Formula, Symmetry, Case, Theory, Remark, Result
Li₄SrCa₂Si₂N₆, C2/m, temperature: 300, "Boltzmann equation in PET-MAD, on a structure that the potential relaxed and DFT didn't", -, "mean phonon thermal conductivity κph at 300 K from the Peierls-Boltzmann equation with a learned interatomic potential 3.29 W/m-K; lattice contribution to the thermal conductivity at 300 K, maximum over all directions (Boltzmann transport, machine-learnt potential) 3.94 W/m-K; lowest directional lattice thermal conductivity at 300 K from the Boltzmann transport equation with a machine-learning interatomic potential 2.72 W/m-K; MLIP-based Boltzmann-transport lattice thermal conductivity anisotropy (highest/lowest direction) at 300 K 1.44; mean lattice contribution to the thermal conductivity at 300 K with all elements monoisotopic (Boltzmann equation, machine-learnt potential) 3.34 W/m-K; mean relative phonon linewidth at 300 K (BTE, machine-learning potential) 2.40 %"
In2AlBi3, I-4m2, temperature: 300, "Boltzmann equation in PET-MAD, on a structure that the potential relaxed and DFT didn't", "without scattering by electrons; metallic, and in good metals electrons carry most of the heat; the lattice part leaves out scattering by electrons, so may be too high", "mean phonon thermal conductivity κph at 300 K from the Peierls-Boltzmann equation with a learned interatomic potential 9.42 W/m-K; lattice contribution to the thermal conductivity at 300 K, maximum over all directions (Boltzmann transport, machine-learnt potential) 10.05 W/m-K; lowest directional lattice thermal conductivity at 300 K from the Boltzmann transport equation with a machine-learning interatomic potential 8.15 W/m-K; MLIP-based Boltzmann-transport lattice thermal conductivity anisotropy (highest/lowest direction) at 300 K 1.23; mean lattice contribution to the thermal conductivity at 300 K with all elements monoisotopic (Boltzmann equation, machine-learnt potential) 9.42 W/m-K; lattice thermal conductivity κa at 300 K (Boltzmann transport, ML potential) 10.05 W/m-K"